Computed values

We ran r2SCAN+rVV10 on monoclinic InAsTe3 (No. 11) (orbitals: As In Te) and found that its share of Te p at the bottom of a free layer's empty states is 32 %.